Computed values

Formula  System  Theory  Remark  Mean S-Cu ICOHP (added S bonded to 4 Cu) [eV]  Mean S-Cu bond order ICOBI (added S bonded to 4 Cu)
initially unpassivated copper (110) surface with sulfur adsorbed to an areal density of 8.4 atoms/nm²  0.72 nm^2 surface supercell  r2SCAN+rVV10  a rebuilt layer, which a real surface needn't reach; from a provisional projection  -2.03  0.29